Simulation summary

digallium pentatelluride (Ga$_2$Te$_5$) (I4/m, no. 87), vacant Ga site, in the growth that favours it most; r2SCAN+rVV10 with HSE06 band edges; defect formation energy at the valence band maximum (q = -1) 2.30 eV; defect formation energy at the valence band maximum (q = -3) 3.30 eV
Al2 Ru3 Si3 (P$\bar{1}$, no. 2), N-for-Si substitution, site 2i at 0.27 0.03 0.52, in the growth that favours it most; r2SCAN with HSE06 band edges (remark: further charges may be stable); defect formation energy at the valence band maximum (q = -3) 5.44 eV